Within BLYP, the (001) Cu2NiSn surface in Cmcm, orthorhombic (6.5 Å thick) (remark: doubtful: it includes the strain energy of another functional's geometry) is found to have a specific surface energy of 0.7 J/m^2.
Within PBE, the (11-20) AlBN2 surface in P3m1, trigonal (5.7 Å thick) (remark: doubtful: it includes the strain energy of another functional's geometry) is found to have a specific surface energy of 0.7 J/m^2.
The (010) surface of TiTaAgAl3 in Amm2 (8.0 Å film) was studied in PET-MAD-S 1.6 (machine-learned potential), where its specific surface energy equals 1.9 J/m^2.
Within PBEsol, the (010) HfZrSi2 surface in Pmc2_1, orthorhombic (15.9 Å thick) (remark: doubtful: it includes the strain energy of another functional's geometry) is found to have a specific surface energy of 2.5 J/m^2.
Within LDA, the (111) face-centered cubic elemental ruthenium surface (6.6 Å thick) (remark: doubtful: it includes the strain energy of another functional's geometry) is found to have a specific surface energy of 2.8 J/m^2.
Within PET-OMat-S (machine-learned potential), the (110) full-Heusler ZrCo2Sn surface (6.6 Å thick) is found to have a specific surface energy of 1.5 J/m^2.
the (001) orthorhombic platinum monogermanide surface (9.3 Å thick) was studied in PBEsol (remark: doubtful: it includes the strain energy of another functional's geometry), where its specific surface energy equals 1.4 J/m^2.
Within r²SCAN, the (11-20) IrCu surface in R-3m, rhombohedral (4.0 Å thick) is found to have a specific surface energy of 2.5 J/m^2.
the (010) Ta2WMo2 surface in Cm, monoclinic (9.1 Å thick) was studied in PET-OMat-S (machine-learned potential), where its specific surface energy equals 2.7 J/m^2.
the (10-10) Ca3Ag3P2As surface in P-62m, hexagonal (12.1 Å thick) was studied in PBEsol, where its specific surface energy equals 1.1 J/m^2.
The (100) face of stishovite (silicon(IV) oxide) (19.0 Å thick) was studied in BKS (force field), where its specific surface energy equals 3.0 J/m^2. Experiment gives SiO2 (amorphous, fused silica) a mean surface energy of 0.3 J/m² (approximate, solid-vapour).
The (001) face of krutaite (copper diselenide) (12.0 Å thick) was studied in LDA, where its specific surface energy equals 0.4 J/m^2.
the (11-20) LiAgH3 surface in R3c, rhombohedral (5.0 Å thick) was studied in MACE-MPA-0 (machine-learned potential), where its specific surface energy equals 0.2 J/m^2.
Within LDA, the (001) face of RuAl (ruthenium monoaluminide) in P2_13, cubic (9.5 Å thick) is found to have a specific surface energy of 2.5 J/m^2.
the (100) Sr2ZrTiO6 surface in I4/m, tetragonal (11.2 Å thick) was studied in MACE-MPA-0 (machine-learned potential), where its specific surface energy equals 0.9 J/m^2.
Within PBEsol, the (11-20) YScIn2N4 surface in R-3m, rhombohedral (6.7 Å thick) is found to have a specific surface energy of 2.0 J/m^2.